Calculated properties

r2SCAN+rVV10 gives Pr12Si5Se28 (#1) a shear modulus of elasticity of 27 GPa and an elastic modulus (E) of 70 GPa. DFT-LDA predicts that CuGeSiP3 (Cm) has a shear modulus of elasticity of 56 GPa and an elastic modulus (E) of 141 GPa. r2SCAN meta-GGA predicts that Al10Si2O19 (#6) has a shear modulus of elasticity of 69 GPa and an elastic modulus (E) of 176 GPa. r2SCAN meta-GGA predicts that Ga3RhNb2 (#194) has a shear modulus of elasticity of 90 GPa and an elastic modulus (E) of 232 GPa. r2SCAN meta-GGA gives SnAg5Mg2 (#123) a shear modulus of elasticity of 24 GPa and an elastic modulus (E) of 67 GPa. r2SCAN+rVV10 predicts that γ-indium monoselenide (#160) has a shear modulus of elasticity of 16 GPa and an elastic modulus (E) of 40 GPa. r2SCAN meta-GGA predicts that Er4PSe3 (Cmmm) has a shear modulus of elasticity of 52 GPa and an elastic modulus (E) of 130 GPa. r2SCAN meta-GGA gives Zr6Nb6C11 (C2/m) a shear modulus of elasticity of 169 GPa and an elastic modulus (E) of 411 GPa. r2SCAN meta-GGA predicts that Fe4AlSi3 (R3) has a shear modulus of elasticity of 117 GPa and an elastic modulus (E) of 289 GPa. r2SCAN meta-GGA gives ZrSc3N4 (#65) a shear modulus of elasticity of 175 GPa and an elastic modulus (E) of 417 GPa. r2SCAN+rVV10 gives LuNdO3 (#62) a shear modulus of elasticity of 77 GPa and an elastic modulus (E) of 200 GPa. r2SCAN meta-GGA predicts that Ta4GaB (P4/mcc) has a shear modulus of elasticity of 146 GPa and an elastic modulus (E) of 360 GPa. r2SCAN+rVV10 gives Dy5CsS8 (#12) a shear modulus of elasticity of 24 GPa and an elastic modulus (E) of 61 GPa. r2SCAN+rVV10 predicts that Mo3NaSe3 (#176) has a shear modulus of elasticity of 25 GPa and an elastic modulus (E) of 63 GPa. r2SCAN+U gives molybdenum sesquioxide (Mo2O3) (#167) a shear modulus of elasticity of 59 GPa and an elastic modulus (E) of 161 GPa. r2SCAN+rVV10 gives Ag16HfSn7Te16Se8 (Pm) a shear modulus of elasticity of 11 GPa and an elastic modulus (E) of 30 GPa. r2SCAN+rVV10 gives BiAuCa (#186) a shear modulus of elasticity of 28 GPa and an elastic modulus (E) of 72 GPa. r2SCAN+rVV10 gives Hg8ReAs7P8 (#1) a shear modulus of elasticity of 14 GPa and an elastic modulus (E) of 38 GPa. r2SCAN meta-GGA predicts that Ga2Zr6C (#14) has a shear modulus of elasticity of 53 GPa and an elastic modulus (E) of 137 GPa. r2SCAN meta-GGA gives Bi2GaBa (#15) a shear modulus of elasticity of 14 GPa and an elastic modulus (E) of 37 GPa. r2SCAN meta-GGA predicts that AuAsO4 (#15) has a shear modulus of elasticity of 16 GPa and an elastic modulus (E) of 40 GPa. r2SCAN+U+rVV10 predicts that cobalt(II) pyrophosphate (Co2P2O7) (#14) has a shear modulus of elasticity of 59 GPa and an elastic modulus (E) of 154 GPa. r2SCAN+rVV10 predicts that Lu2SI2 (#164) has a shear modulus of elasticity of 16 GPa and an elastic modulus (E) of 41 GPa. r2SCAN meta-GGA predicts that Zn2Pd3Pr (#191) has a shear modulus of elasticity of 53 GPa and an elastic modulus (E) of 139 GPa.